Calculated properties

AlBa2O6Ta (space group P4/mmm) was studied in SevenNet-0+D3(BJ) (machine-learned potential), where its C44 equals 112.7 GPa, its νH equals 0.232, its vL (polycrystal) equals 6.257 km/s, its transverse acoustic velocity vT in polycrystalline form equals 3.697 km/s and its Debye temperature from elastic wave velocities equals 519.1 K.
Measurements on ScAlO3 (Pnma) find a transverse speed of sound of 4.86 km/s (polycrystal, bulk density 4.15 g/cm3). Measurements on ScAlO3 (perovskite, Pnma) find a longitudinal speed of sound of 10.08 km/s (isotropic aggregate value). Within rigid-ion Morse (force field), ScAlO3 (space group R32) (R32 order with 88% unlike pairs) is found to have a C44 of 96.62 GPa, a maximum zone-centre vibrational frequency of the computational cell of 863.8 cm^-1, a configurational energy relative to the ordered R32 structure containing 75% unlike pairs of 1.669 meV atom⁻¹, a νH of 0.309, a vL (polycrystal) of 9.776 km/s and a transverse acoustic velocity vT in polycrystalline form of 5.139 km/s.